With GGA-PBE, we obtain for FeRuBi2O6 [R3, #146] (under uniaxial strain of -1.6% in the [0001] direction) a cell volume per atom of 12.7 Å³/atom.

With DFT-LDA, we obtain for InGa3SeS3 [P3m1] an electron band mass of 0.15 m_0.

With MACE-MPA-0 (machine-learned potential), we obtain for SnCdO3 [R3m, #160] (remark: without LO-TO splitting) an ω_max(Γ) of 524 cm^-1.

Calculations on SiGe5N8 [Cc, #9] (ε_biax = -1.6% in the (001) plane) with r²SCAN yield an electron band mass of 0.31 m_0.